DFT results

Q: What does DFT (r2SCAN) give for Ca3B2N4 in Cmce?
A: The net magnetic moment is 0.0 μB/atom.

Task: estimate the r2SCAN+rVV10 result for CuBa2 in P63/mmc, #194.
Answer: net magnetic moment 0.2 μB/atom

Task: estimate the DFT (r2SCAN) result for Al3MgAs3Te in Pmc21, #26.
Answer: net magnetic moment 0.0 μB/atom

Q: What does DFT (r2SCAN) give for Zr15Pd2Mg31O64 in P1, #1?
A: The net magnetic moment is 0.0 μB/atom.

Q: What does DFT (r2SCAN) give for BaIr2S4 in P21/m?
A: The net magnetic moment is 0.0 μB/atom.

Task: estimate the r2SCAN+rVV10 result for Th3Sr3F16 in P31m, #157.
Answer: net magnetic moment 0.0 μB/atom

Task: estimate the DFT (r2SCAN) result for Ti2CO in R-3m, #166.
Answer: net magnetic moment 0.0 μB/atom

Task: estimate the r2SCAN+rVV10 result for Mo4SiSe8 in F-43m, #216.
Answer: net magnetic moment 0.0 μB/atom